Computed values

According to GGA-PBEsol, a neutral Mg-on-Pd antisite in MgPdCuO$_4$ in Imma, orthorhombic (supercell size: 28 atoms) has a total spin moment m$_s$ of the cell of 2.055 μB and a maximum atom-resolved spin moment of 0.316 μB.

At the DD-r2SCANH level, Cr substituting for Mg in zinc-blende MgSe in F-43m (1 in 27) shows a total spin moment m$_s$ of the cell of 4 μB and a maximum atom-resolved spin moment of 3.735 μB.

According to LDA, a substitutional C impurity at the S site (site 1 of 3) in GeS$_2$ in Fdd2, orthorhombic (1 of 24 replaced) has a total spin moment m$_s$ of the cell of 2 μB and a maximum atom-resolved spin moment of 1.685 μB.

At the r2SCAN+rVV10 level, a substitutional Mg impurity at the W site in WO$_3$ in Pbcn, orthorhombic (1 of 8 replaced) (remark: doubtful: the run may have ended in a false, metastable or unconverged electronic or spin state) shows a total spin moment m$_s$ of the cell of 2 μB and a maximum atom-resolved spin moment of 1.427 μB.

According to LDA, a substitutional Zn impurity at the Co site in a sheet of CoAlCl$_6$ (1 of 4 replaced) has a total spin moment m$_s$ of the cell of 1 μB and a maximum atom-resolved spin moment of 0.248 μB.

At the r2SCAN+rVV10 level, a substitutional Pb impurity at the Ga site in Sr$_3$Ga$_3$Si$_2$SbO$_{14}$ in P321, trigonal (1 of 6 replaced) shows a total spin moment m$_s$ of the cell of 1 μB and a maximum atom-resolved spin moment of 0.193 μB.

According to MVS, Cd substituting for Li in LiCaSb in Pnma (1 in 8) (remark: doubtful) has a total spin moment m$_s$ of the cell of 0.477 μB and a maximum atom-resolved spin moment of 0.043 μB.

At the HSE06 level, a substitutional K impurity at the Sr site (9-fold site) in Ruddlesden–Popper Sr$_3$V$_2$O$_7$ in I4/mmm, tetragonal (1 of 12 replaced) shows a total spin moment m$_s$ of the cell of 7 μB and a maximum atom-resolved spin moment of 0.981 μB.

At the mBEEF level, a neutral Zn vacancy defect (site 3 of 4) in Mg$_3$Zn$_4$S$_7$ in Cm, monoclinic (supercell size: 42 atoms) shows a total spin moment m$_s$ of the cell of 2 μB and a maximum atom-resolved spin moment of 0.246 μB.

At the r²SCAN level, a substitutional Se impurity at the Cl site (6-fold site) in ordered Cs$_{0.5}$Li$_{0.5}$Cl in P4/nmm, tetragonal (1 of 16 replaced) shows a total spin moment m$_s$ of the cell of 1 μB and a maximum atom-resolved spin moment of 0.595 μB.

According to TASK, a substitutional Te impurity at the Br site (next to 2 Mg and 1 Ni) in Mg$_2$NiBr$_6$ in C2/m, monoclinic (1 of 18 replaced) has a total spin moment m$_s$ of the cell of 4.999 μB and a maximum atom-resolved spin moment of 1.568 μB.

At the PBEsol+D3(BJ) level, As substituting for Se in Cd4SSeTe2 in I-42m (1 in 4) (remark: doubtful: the moment doesn't fit the electron count, so bands are partly filled on this k-mesh) shows a total spin moment m$_s$ of the cell of 0.838 μB and a maximum atom-resolved spin moment of 0.148 μB.